{"formula": "Ti2InC", "sg": "P63/mmc, no. 194", "case": "neutral Ti(In), 32-atom simulation cell", "xc": "DFT (LDA)", "DOS within ~0.4 eV of E_F [states/eV per atom]": 0.522}
{"formula": "Mg5Se2Te3", "sg": "C2/m, no. 12", "case": "Mn(Mg) (site 3 of 3), 1 of 15 replaced", "xc": "DFT (LDA)", "substitution energy E_sub [eV]": 2.59}
{"formula": "Sc2In2AlGaN6", "sg": "Pm", "xc": "DFT-PBE", "density [g cm⁻³]": 6.151, "mean NN distance [angstrom]": 2.179, "unit-cell edge length a [angstrom]": 5.537, "b-axis lattice constant [angstrom]": 3.178, "lattice constant c [angstrom]": 7.675, "β (conventional cell) [deg]": 90.19}
{"formula": "SnC (tin monocarbide)", "sg": "P3m1, no. 156", "case": "(11-20) facet, 5.4 Å thick layer", "xc": "DFT-PBE", "workfunction [eV]": 4.28}